Calculated properties

Tl3Se2S (Immm) | r²SCAN+rVV10 | dip position in the reflection spectrum: 740 nm | dip reflectivity R_dip: 26 %